acid-hydrolytic rupture of the Si–N linkage of SiF₃-NHSiH₃ (a molecular model of silicon nitride) by H₃O⁺ in aqueous media, 3 further explicit waters, etchant at 1 mol/L, associative path by ωB97M-V/SMD//B3LYP-D4 (remark: this method missed its lab check; no saddle was found, so a constrained structure stands in for it; probably too high, as the hydronium must stay beside the bond) -> electronic energy of TS3 (Si-N bond cleavage) relative to the separated reactants -32.3 kJ mol⁻¹
ZnO in the wurtzite structure with 6.25% of its O atoms removed without charge compensation, stress-free, Zn48O45 cell, lowest unconstrained path found for polarization reversal in 48 formula units by r2SCAN+rVV10 (remark: not checked against measurements) -> ΔEsw (switching barrier) 62.1 meV per formula unit
4H-SiC, lanthanum substitutional on carbon (La_C), 4H polytype, hexagonal (h) C site, charge -1, La relaxed off the site, no free-carrier scattering, 1e20 defects/cm³, averaged over directions by r2SCAN + T-matrix and Boltzmann transport (remark: this method missed its lab check on dopants that give free carriers; the defect's scattering is probably a little low) -> phonon thermal conductivity at room temperature with defect-induced force-constant changes but no mass difference 192 W/(m K)
W adatom on W(211) by RPBE (remark: the same calculation in r2SCAN+rVV10 missed its lab check on barriers) -> lowest-barrier direction's hop activation energy 0.807 eV, Ed (hopping, second easiest direction) 2.860 eV, energy barrier for the exchange mechanism with a surface atom 1.772 eV
reaction Mo((CH3)3CN)2(N(CH3)2)2* + O* → Mo(CH3C(CH2)(CH3)N)((CH3)3CN)(N(CH3)2)2* + OH* on Mo(110) precovered with 4.6 O per nm², 1.75 nm² cell by harmonic transition-state theory on RPBE//rev-vdW-DF2 (remark: may be too fast, as any rise to the separated fragments isn't counted) -> log₁₀(k1/s⁻¹), forward step, per site with θ = 1 for each adsorbed reactant, T = 200 °C -9.3, log₁₀(k1/s⁻¹), forward step, per site with θ = 1 for each adsorbed reactant, T = 300 °C -5.5, log₁₀(k1/s⁻¹), forward step, per site with θ = 1 for each adsorbed reactant, T = 400 °C -2.9
a-Al₂O₃ with an OH site density of 7.2 sites/nm², reaction C3H9Si* + H2 → C3H10Si + H* at a full inhibitor layer of chlorotrimethylsilane (bound by SiMe3Cl + H* → SiC3H9* + HCl; 2.7 per nm²), 1.11 nm² cell by r2SCAN+rVV10 (remark: one patch of a glass that a learned potential made; the slab has a lower form) -> Bader charge on the reacting O atom in the transition state -1.56 e, Bader charge on the reacting Si atom in the transition state 2.98 e
HfO2 (Pca21), interstitial Ta by DD-RSH-CAM (remark: a lower state may be missing; an unsure finite-size correction; this method missed its lab check on levels) -> zero-phonon line (ZPL) for electron capture at q = +5 3.64 eV, dFC (electron capture, initial charge state +5) 1.32 eV, mean energy of the phonons coupled to electron capture by a center of charge +5 70 meV, lower bound to the Huang-Rhys S factor for electron capture at a centre in charge state +5 18.8, classical NMP barrier (e⁻ capture, initial charge state +5) 1.02 eV, photoluminescence peak energy for radiative recombination of a conduction-band electron with the defect in charge state +5 2.32 eV
B1 ZrN by LAK (remark: not checked against measurements) -> ρ₀λ figure of merit in the constant-mean-free-path approximation 6.69 ×10⁻¹⁶ Ω m²
IrAl (Pm-3m, No. 221), V_Ir–N complex, N next to 4 Al and 1 Ir, including the vacancy's formation, N taken from N2 gas, removed Ir referred to the pure element by RPBE on rescaled r2SCAN geometries (remark: not checked against measurements; the real crystal is probably full of vacancies, unlike this ideal one) -> solution energy without ZPE correction 1.76 eV, zero-point-corrected dissolution energy (zero-point term from r²SCAN) 1.79 eV
gaseous AlMe2(OH2), name: aquadimethylaluminium by binary-encounter-Bethe (BEB) theory on Hartree-Fock orbitals with an ωB97M-V threshold (remark: not checked against measurements) -> maximum total electron-impact ionization cross section 12.4 Å², electron impact energy at maximum σ_ion 64 eV
gaseous HfCl3(Me-amd)⁻, doublet, anion of: trichloro(N,N'-dimethylacetamidinato)hafnium by ωB97X-D3(BJ) -> Hirshfeld charge on Hf 0.59 e, lowest Hirshfeld (stockholder) charge at any one chlorine centre -0.33 e, most positive chlorine Hirshfeld atomic charge -0.30 e, Hirshfeld charge on the N,N'-dimethylacetamidinato ligand -0.63 e, Hirshfeld spin on Hf 0.13, lowest Hirshfeld spin population (Nα − Nβ) on one Cl atom 0.00
NH overlayer on CoSi(100) with both Co and Si exposed, 1.17 nm² cell by optB88-vdW//rev-vdW-DF2 (remark: not checked against measurements; the surface itself rearranges) -> mean reaction energy per adsorbate for forming the adlayer from NH₃(g) and H₂(g), at 17.9 nm⁻² 0.50 eV, mean reaction energy per adsorbate for forming the adlayer from NH₃(g) and H₂(g), at 20.5 nm⁻² 0.60 eV
Mg on Ga's site with added H near the interface of amorphous SiO2 on amorphous InGaZnO4 (model 2), 3.9 Å into the amorphous InGaZnO4 from interface 1 by hybrid DFT (HSE06) (remark: one site in one model; this method missed its lab check) -> thermodynamic transition level ε(+2/0) relative to the valence band maximum of amorphous InGaZnO₄ 1.01 eV
ScFeB₄ (Pbam, No. 55), r2SCAN structure, axes c < a < b by LAK + Boltzmann transport with a constant mean free path (remark: the same calculation in r2SCAN missed its lab check) -> single-band carrier concentration at 295 K from the absolute value of the mean RH 1.55 ×10²² cm⁻³, Hall mobility at 295 K divided by the mean free path in nm 1.51 cm² V⁻¹ s⁻¹
gas-phase dissociative electron attachment e⁻ + Fe(OH)(Me-amd) → Fe(OH)⁻ + Me-amd, Me-amd: N,N'-dimethylacetamidinato by r2SCAN-D4//ωB97X-D3(BJ) (remark: not checked against measurements) -> 0 K thermochemical threshold energy 2.75 eV
F at the coincidence interface of Mo(110) with Ta-terminated WC-type TaN(0001), one solute atom per 1.05 nm², matched at 15:14 surface cells, rotated by 0.4°, TaN strained by 1.4% and -0.7% by DFT (PBEsol) (remark: the same calculation in r2SCAN missed its lab check; an idealized interface, with no sites tried inside the TaN) -> Rice-Wang embrittlement energy per solute atom, signed negative for embrittlers and positive for cohesion enhancers, solute ending up on the Mo fracture surface -3.62 eV
a-In-Ga-O (cation ratio In:Ga = 1:2), In atom (bonded to 6 O; 3.71 Å from the defect) at interstitial H (charge -1; as a hydroxyl; nearest metals Ga at 2.4 Å, In at 2.5 Å, In at 2.8 Å, Ga at 2.9 Å and Ga at 3.0 Å) by DFT (r2SCAN) (remark: such values missed their lab check, which had only other elements; a learned potential made the glass; it may ionize in a larger cell; metals trap two of the electrons, and in HSE06 such forms are almost never as stable as charge +1) -> ¹¹⁵In quadrupole coupling C_Q (eQV_zz/h) 165 MHz, electric field gradient asymmetry parameter 0.29
Ru(0001) with O adatoms occupying 25% of the hcp hollow sites in a (2×2) array, reaction RuO4 → RuO3* + O*, 1.01 nm² cell, gas at 10 Pa by transition-state theory on optB88-vdW//r2SCAN+rVV10 (remark: r2SCAN+rVV10 missed its lab check on sticking probabilities; a lower, reacted state exists; its electronic state is in doubt; the product can fall back, so it assumes a further step that takes 1 s) -> common logarithm of the net per-site reaction rate in s⁻¹ at 150 °C, competition from other reactions ignored -2.2, common logarithm of the net per-site reaction rate in s⁻¹ at 250 °C, competition from other reactions ignored -1.7, common logarithm of the net per-site reaction rate in s⁻¹ at 350 °C, competition from other reactions ignored -1.4, common logarithm of the net per-site reaction rate in s⁻¹ at 450 °C, competition from other reactions ignored -1.2
formation of the C₆H₆⁺/Ru(C₆H₆)⁻ ion pair in electron collisions with free Ru(C₆H₆)₂ molecules by ωB97M-V//ωB97X-D3(BJ) (remark: not checked against measurements) -> 0 K thermochemical threshold energy 10.68 eV
uncharged aqueous species [Co(C₄H₂O₄)(H₂O)₅], octahedral, quartet, ligand bound by 1 carboxyl O; ligand, in any protonation state: maleate by B3LYP-D4/C-PCM with no outer waters -> max. harmonic vib. freq. 3827 cm-1
CaIr₂B₂ (Fddd, No. 70), r2SCAN structure, axes a < b < c by r2SCAN with spin–orbit coupling + Boltzmann transport with a constant mean free path (remark: the same calculation in r2SCAN missed its lab check; the mean Hall coefficient's sign depends on the scattering that is assumed; so anisotropic that a polycrystal's value can lie far from the mean) -> normal Hall coefficient at 295 K (low field along a, negative for n-type conduction) 20.0 ×10⁻¹⁰ m³/C, ordinary RH (B ∥ b, B → 0, 295 K) 10.8 ×10⁻¹⁰ m³/C, initial slope dρ_H/dB of the ordinary Hall resistivity at 295 K for B ∥ c (negative if electron-like) -10.5 ×10⁻¹⁰ m³/C, ordinary RH at 295 K (low-field limit, directional average, negative if electron-like) 6.75 ×10⁻¹⁰ m³/C
Si(110) with adsorbed H covering the rest of the surface, band of the umbrella of SiH3 bonded to Si (one mode per cell) at the reacting site before the step Si2H5* → SiH* + SiH4(g) (at two bonded surface atoms (Si-Si2H5 and Si-H)), 1.3 nm² cell by r2SCAN+rVV10 -> harmonic vibrational frequency 868 cm-1, ω_harm (D in place of H) 641 cm-1
gas-phase dissociative ionization e⁻ + SiMe2(OEt)2 → SiMe2(OEt)⁺ + OEt + 2 e⁻ by ωB97M-V//ωB97X-D3(BJ) (remark: not checked against measurements; a structure keeps a stray imaginary mode) -> 0 K thermochemical threshold energy 10.95 eV
amorphous multicomponent oxide with In, Ga and Zn cations in a mole ratio of 4:1:1, O atom (bonded to 1 In, 1 Ga and 2 Zn; 2.50 Å from the defect) at interstitial H (charge +1; as a hydroxyl; nearest metals Ga at 2.5 Å, In at 2.5 Å, In at 2.5 Å, Zn at 2.7 Å and In at 3.3 Å) by DFT (r2SCAN) (remark: such values missed their lab check; a learned potential made the glass; the sign means little, as η is near 1) -> ¹⁷O quadrupole coupling C_Q (eQV_zz/h) 3.07 MHz, electric field gradient asymmetry parameter 0.95
hydrogenated amorphous silicon carbonitride (SiCN:H) with 21% H (modelled as Si46N32C26H28), one NH3 molecule, at one cell's bottleneck, in a ring of 8 Si, 3 C and 5 N atoms, centred 1.33 Å from the nearest atom of the undisturbed glass, closest contact H to H 1.70 Å, at the transition state by r2SCAN+rVV10 (remark: the glass is a bond-switching model; bonds of the glass change; for the intact gas, which may also react with the glass; counted from a lower form of the glass; a lower path may be missing) -> highest harmonic vibrational wavenumber of the guest in the rigid glass 3630 cm-1, 2nd largest harmonic wavenumber of the guest species with the host immobilized 3500 cm-1, 3rd highest harmonic normal-mode frequency of the gas species with the glass network fixed 3400 cm-1, harmonic wavenumber ν̃ of the 4th highest guest mode in a rigid glass matrix 1640 cm-1, harmonic wavenumber ν̃ of the 5th highest guest mode in a rigid glass matrix 1620 cm-1, harmonic wavenumber ν̃ of the 6th highest guest mode in a rigid glass matrix 1140 cm-1
TiO₂ in the rutile structure, (001) film strained 50% of the way to the lattice of RhO2, space group P42/mnm by r2SCAN+rVV10 (remark: not checked against measurements) -> O weight at the valence band maximum (VBM) 0.98, Ti character of the CBM 0.97
surface-fluorinated bixbyite Y₂O₃(111) (F coverage: 3.1 atoms/nm²), reaction Y(acac)2* + F* + Sn(acac)2(g) → Y(acac)3* + SnF(acac)(g) at a top Y atom (originally bonded to 3 O and 3 F), 1.94 nm² cell by HSE06-D3(BJ)//r2SCAN+rVV10 (remark: not checked against measurements; a state may be metastable) -> reaction energy of the ligand uptake step 0.28 eV
Si3Ge (P-4m2) with P on 4.17% of the Si sites (1.5×10²¹ cm⁻³), ordered alloy, periodic array of neutral dopants, site beside 4 Si, at the undoped r2SCAN lattice, site symmetry -42m, no spin-orbit coupling by TASK on r2SCAN geometries (remark: not checked against measurements; another form is close in energy, and other methods may prefer it) -> band velocity at the Fermi surface normalized to the undoped band's (corrected for the dopant array's band folding) 0.98, fraction of spectral weight remaining in the unfolded band at the Fermi surface (FS) 97 %, phosphorus admixture in the band at the Fermi energy 4.8 %, site-projected band weight at the Fermi surface (replaced atom, before doping) 2.0 %
surface-bound SiCl₂F₂ on silicon-terminated NbSi₂(10-12) by rev-vdW-DF2 (remark: this method missed its lab check) -> adsorption energy (negative values indicate binding) -0.33 eV, formation energy referenced to gas-phase HF, SiH₄, HCl and H₂ -4.46 eV
Ru adatom on Ru/Si-terminated Pnma Ru2Si(010), ideal cut by r2SCAN + transition-state theory with r2SCAN vibrations (remark: this method missed its lab check on pure metals' adatoms; its lowest form is Ru on Si's site plus Si adatom; may include the magnetism of the slab's underside; uses lower magnetic states in which it wasn't relaxed; this ideal face wouldn't be stable in equilibrium) -> log10[Dd (cm²/s)] along [100] at T = 300 °C -8.2, log10(δD_s / cm³ s⁻¹) at 100 °C along [100], stoichiometric crystal -36.4, log10(δD_s / cm³ s⁻¹) at 300 °C along [100], stoichiometric crystal -27.3, log10(δD_s / cm³ s⁻¹) at 400 °C along [100], stoichiometric crystal -24.8
Si-terminated Mo₃Si(110) with one Mo atom 4.1 Å below the surface replaced by Pt by RPBE on rescaled rev-vdW-DF2 geometries (remark: the same calculation in rev-vdW-DF2 missed its lab check on pure metals) -> substitutional energy of Pt at the Mo site (μ_Pt and μ_Mo from the pure solids) 1.06 eV
aqueous-phase Si–O bond scission in the SiO₂ cluster model Si(OSiH₃)(OH)₂-OSiH₃ by HF in the presence of H₃PO₄, 3 further explicit waters, etchant at 1 mol/L, its parts already together, associative path by B3LYP-D4/C-PCM (remark: this method missed its lab check) -> Gibbs free energy increase at 25 °C between the two points that define the ωB97M-V barrier 60.4 kJ mol⁻¹